First-principles data

- Zn2Sb (C2/m): r2SCAN atomic volume 19.9 A^3/atom